{"compound": "Ba3LaO4", "space_group": "I4/mmm, tetragonal", "system": "(100) facet, t_film = 8.0 Å", "method": "r2SCAN+D4", "DOS within ~0.2 eV of EF [states/eV per atom]": 0.436}
{"compound": "ZrCu2Ga", "space_group": "P6_3/mmc, hexagonal", "system": "(10-10) facet, t_film = 3.6 Å", "method": "HSE06", "DOS within ~0.2 eV of EF [states/eV per atom]": 0.685}
{"compound": "gamma-nickel", "system": "(110) facet, t_film = 4.9 Å", "method": "PBEsol", "DOS within ~0.2 eV of EF [states/eV per atom]": 2.100, "spin polarization P close to the Fermi level [%]": -84.28, "maximum site-projected spin moment [μB]": 0.725}
{"compound": "Pd4Te", "space_group": "Fdd2", "system": "(100) surface, 9.6 Å film", "method": "PBEsol", "DOS within ~0.2 eV of EF [states/eV per atom]": 0.771}
{"compound": "Fe2Si (diiron silicide)", "space_group": "P4/mmm, tetragonal", "method": "PBEsol", "DOS within ~0.2 eV of EF [states/eV per atom]": 0.688, "spin polarization P close to the Fermi level [%]": 47.25, "maximum site-projected spin moment [μB]": 2.649}
{"compound": "SrAuIn", "space_group": "Pnma, orthorhombic", "system": "(010) facet, t_film = 9.5 Å", "method": "r2SCAN", "DOS within ~0.2 eV of EF [states/eV per atom]": 0.444}
{"compound": "Ta2AuAl", "system": "(110) film, about 8 Å thick, with In for the outermost Al", "method": "PBEsol", "DOS within ~0.2 eV of EF [states/eV per atom]": 0.728}
{"compound": "VNi", "system": "thin (110)-oriented layer, around 9 Å thick, {100} surface in the parent cubic setting, substitutional Pt on the outermost Ni sites", "method": "TASK", "DOS within ~0.2 eV of EF [states/eV per atom]": 1.029}
{"compound": "HfTaS2Se2", "space_group": "Cm, monoclinic", "method": "HSEsol", "DOS within ~0.2 eV of EF [states/eV per atom]": 0.293}
{"compound": "Y5ZrN6", "space_group": "C2/m, monoclinic", "system": "(010) facet, t_film = 10.2 Å", "method": "r2SCAN+SOC", "DOS within ~0.2 eV of EF [states/eV per atom]": 0.252}
{"compound": "Y2ScGe2", "space_group": "P4/mbm, tetragonal", "system": "(101) facet, t_film = 9.1 Å", "method": "r2SCAN+D3(BJ)", "DOS within ~0.2 eV of EF [states/eV per atom]": 0.715}
{"compound": "Zr5Zn4Ga", "space_group": "P4/mmm, tetragonal", "system": "(110) facet, t_film = 8.7 Å", "method": "r2SCAN", "DOS within ~0.2 eV of EF [states/eV per atom]": 0.820}
{"compound": "La4Ag3Cu", "space_group": "P4/mmm, tetragonal", "system": "(110) facet, t_film = 13.1 Å", "method": "LDA", "remark": "doubtful", "DOS within ~0.2 eV of EF [states/eV per atom]": 1.111}
{"compound": "TaRh2", "space_group": "Pnma, orthorhombic", "system": "(001) facet, t_film = 16.5 Å", "method": "HISS", "DOS within ~0.2 eV of EF [states/eV per atom]": 0.378}
{"compound": "La2Pd2Cu", "space_group": "Immm, orthorhombic", "method": "HLE17", "DOS within ~0.2 eV of EF [states/eV per atom]": 1.512}
{"compound": "LaPdGa2Si", "space_group": "Imm2, orthorhombic", "system": "(100) facet, t_film = 8.4 Å", "method": "PBEsol", "DOS within ~0.2 eV of EF [states/eV per atom]": 0.502}
{"compound": "Pt4Pd4Zn", "space_group": "I4/mmm, tetragonal", "system": "(110) facet, t_film = 17.4 Å", "method": "HLE17", "DOS within ~0.2 eV of EF [states/eV per atom]": 1.177}
{"compound": "Ca3Ag2Ge4", "space_group": "C2/m, monoclinic", "system": "(010) facet, t_film = 6.5 Å", "method": "LDA", "DOS within ~0.2 eV of EF [states/eV per atom]": 0.487}
{"compound": "Pt3SeTe5", "space_group": "P31m", "system": "(10-10) surface, 6.0 Å film", "method": "PBEsol", "DOS within ~0.2 eV of EF [states/eV per atom]": 0.476}
{"compound": "Zr2ZnSi", "space_group": "Amm2, orthorhombic", "system": "(010) facet, t_film = 7.6 Å", "method": "HSE06", "DOS within ~0.2 eV of EF [states/eV per atom]": 0.505}
{"compound": "SrLaZn2Si2", "space_group": "P-3m1, trigonal", "system": "(11-20) facet, t_film = 6.3 Å", "method": "r2SCAN", "DOS within ~0.2 eV of EF [states/eV per atom]": 0.485}
{"compound": "YWO4", "space_group": "C2/c, monoclinic", "system": "(010) facet, t_film = 10.9 Å", "method": "SG4", "DOS within ~0.2 eV of EF [states/eV per atom]": 0.516}
{"compound": "RuNi4Al5", "space_group": "C2/m", "system": "(100) surface, 5.9 Å film", "method": "r2SCAN", "DOS within ~0.2 eV of EF [states/eV per atom]": 0.435}
{"compound": "CrAu8Ag2", "space_group": "P-1", "system": "(010) surface, 9.8 Å film", "method": "HSE06", "remark": "not the ground state; doubtful", "DOS within ~0.2 eV of EF [states/eV per atom]": 0.216}